formula & case & functional & remark & quadrupole coupling constant C_Q(²⁷Al) [MHz] & N↑ − N↓ in the atom's Voronoi cell [electrons] \\
\hline
w-AlN & complex formed by zirconium substituting for aluminum and oxygen substituting for nitrogen, charge +1, spin 1/2, about Cs symmetry, nucleus: Al with 4 N at 1.87 to 1.90 Å, 3.3 Å from the atom with the most spin & r2SCAN on HSE06 geometries & - & -2.07 & 0.015 \\
corundum (Al2O3) & complex formed by magnesium substituting for aluminum and germanium substituting for aluminum, charge -1, spin 1/2, about C3 symmetry, nucleus: Al with 6 O at 1.85 to 2.00 Å, 3.53 Å from the atom with the most spin, mean of 3 alike & r2SCAN on HSE06 geometries & this charge is never the stable one & -3.57 & 0.002 \\